DFT results

We ran r2SCAN on TiTaSb (I4/mmm) and found that its modulus of the tantalum nuclear quadrupole coupling e²Qq/h is 2221 MHz, its highest nuclear quadrupole resonance frequency of tantalum is 476 MHz, its electric field gradient (EFG) V_zz at antimony nuclei is -2.19 ×10²¹ V/m², its antimony electric field gradient (EFG) asymmetry parameter is 0.08, its modulus of the antimony nuclear quadrupole coupling e²Qq/h is 28.8 MHz and its highest nuclear quadrupole resonance frequency of antimony is 8.63 MHz.
We ran r2SCAN on Pt2InGe2 (C2/m) and found that its modulus of the germanium nuclear quadrupole coupling e²Qq/h is 28.2 MHz and its highest nuclear quadrupole resonance frequency of germanium is 4.54 MHz.